First-principles data

MS2 predicts that hexagonal intermetallic Mg3Al (space group P63/mmc, No. 194) (remark: doubtful: it includes the strain energy of another functional's geometry) has a formation enthalpy of 0.01 eV/atom.
HSE06@PBE predicts that monoclinic ordered In0.25Ga0.5Al0.25P (space group Pm, No. 6) (under uniaxial strain of -1% in the [001] direction) has a theoretical smallest direct gap of 2.038 eV.
PBE predicts that orthorhombic cobalt silver tin antimonide (CoAgSnSb) (space group Pmn21, No. 31) has a V/N of 19.8 Å³/atom.
Experiment gives CoPd (phase not stated) a saturation moment per atom of 1.16 μB. PW91 gives hexagonal intermetallic CoPd (space group P-6m2, No. 187) a net magnetic moment μ of 1.10 μB per atom.
In the lab, FeSbO4 (rutile, P42/mnm) shows a density of 6 g/cm³ (powder). PBEsol predicts that orthorhombic FeSbO4 (space group F222, No. 22) has a mass density of 5.401 g/cm³, an average nearest-neighbour interatomic distance of 1.985 angstrom, a lattice parameter along the a axis of 5.474 angstrom, a unit-cell parameter b of 5.476 angstrom, a lattice parameter c of 9.914 angstrom and an average nearest-neighbor distance at the 6-coordinate Sb site of 1.982 angstrom.
r2SCAN predicts that hexagonal HfB2 (under uniaxial strain of -0.8% in the [0001] direction) has a min. optical phonon freq. at Γ (imag. as negative) of 453.5 cm^-1.
PBE+D3 gives NaLaPI (space group P4/mmm) (on the lattice of NaLaAsI) a stiffness matrix element C33 of 84.33 GPa, a stiffness matrix element C44 of 15.94 GPa, a polycrystalline Poisson's ratio ν (Hill average) of 0.235, a longitudinal wave speed cL in a polycrystal of 4.156 km/s, a polycrystalline transverse sound velocity of 2.446 km/s and a Debye temperature (elastic) of 258.1 K.
PBEsol predicts that tetragonal ordered CsTa0.5Nb0.5O3 (space group P4/mmm, No. 123) has a V/N of 13.8 Å³/atom.
PBE predicts that tetragonal copper gallium titanium selenide (CuGaTi2Se6) (space group P4/mmm, No. 123) (remark: doubtful) has a DOS at EF of 0.404 states/eV per atom.
r2SCAN gives tetragonal ordered Na0.5Li0.5Cl (space group P4/mmm, No. 123) (remark: doubtful) a directional harmonic mean hole mass ⟨1/mh*⟩⁻¹ of 1.294 m0.
Experimentally, ZnGeP2 (I-42d) has a = 5.465, c = 10.708 Å (chalcopyrite, single crystal) and a density of 4.17 g/cm³ (chalcopyrite). PBE predicts that chalcopyrite ZnGeP2 (space group I-42d) has a lattice parameter along the a axis of 5.500 angstrom, a lattice parameter c of 10.84 angstrom, a mass density of 4.049 g/cm³ and an average nearest-neighbour interatomic distance of 2.365 angstrom.
PBEsol gives trigonal ordered W0.5Mo0.5N (space group P3m1, No. 156) (+0.75% isotropic strain within the (0001) plane) a N(E) within ~0.4 eV of EF of 0.395 states/eV per atom.